Calculated properties

1. Pb5Se5Te (No. 12): PBEsol formation energy -0.3 eV per atom